Computed values

trigonal GaB₅P₆ (space group P31m) / GGA-PBEsol / formation enthalpy -0.33 eV atom⁻¹